First-principles data

Compound; Space group; Functional; Result
CaNiSi; P213; r2SCAN meta-GGA; net magnetic moment μ 0.00 μB per atom
Hf6Ge5; Ibam; r2SCAN meta-GGA; volume 18.6 Å³/atom